Computed values

When CsK3P2O6F2 in Pmn21 is calculated with PBEsol (remark: doubtful), the directional harmonic mean hole mass ⟨1/m_h*⟩⁻¹ is 3.916 m₀.
We ran PBEsol on tellurium incorporated on the arsenic sublattice (TeAs) in ordered AlAs0.5Sb0.5 in P3m1 (site fraction 1/9) (remark: doubtful) and found that its net magnetic moment of the simulation cell (spin only) is 0.369 μB and its max. atomic spin moment m_s is 0.006 μB.